Computed values

nickel monosilicide (space group #62), F-O pair (F off-centre on a vacant Si site and O off-centre on a vacant Ni site), MnP type structure, 96-site supercell, 2.45 Å apart, on lattice sites 2.31 Å apart, sharing no host neighbours, F beside 3 Ni, O beside 2 Si | r2SCAN meta-GGA | shortest O-Si distance: 1.67 Å | displacement of O off the lattice site: 1.07 Å